Simulation summary

formula & space group & system & functional & remark & result \\
\hline
PbSrTi2O6 & Amm2 & - & mBJ & - & m_e* 0.92 m0 \\
ordered SnTe0.5Se0.5 & - & sheet & GGA-PBE & - & CBM depth below vacuum 3.42 eV \\
Al6PAs2Sb3 & P3m1, no. 156 & +2.25% biaxial strain in the (0001) plane, other dimensions held & GGA-PBEsol & - & hole conductivity effective mass (directional harmonic mean) 0.223 m0; E(ε) − E(0) 11.48 meV/atom; mean in-plane stress σ_∥ (positive = tensile) 3.082 GPa \\
ordered In0.25Ga0.75P0.5Sb0.5 & R3m, no. 160 & - & GGA-PBEsol & - & average DOS within approximately ±0.2 eV of the Fermi level 0.031 states/eV per atom \\
Pt3SeS5 & - & sheet, +0.75% biaxial strain in its plane & RPBE & doubtful & ionization potential (IP) 6.10 eV \\
PtNi4Zn5 & C2/m, no. 12 & +3% uniaxial strain along [100], other dimensions held & GGA-PBEsol & - & E(ε) − E(0) 8.009 meV/atom; uniaxial stress σ (positive in tension) 7.109 GPa \\
Ag3BiS3 & R3c & - & r²SCAN & - & enthalpy of formation -0.22 eV/atom \\
K2BaMgP2O8 & P-3m1 & - & GGA-PBEsol & - & elastic Debye temperature θ_D 498.4 K \\